Simulation summary

[DFT-PBEsol] double perovskite LiLa2NbO6 (remark: doubtful): hole effective mass (harmonic mean over directions) = 2.357 m0
[vdW-DF-C09] tetragonal yttrium cobalt silicide (YCo2Si2) [I4/mmm]: atomic volume = 14.4 A^3/atom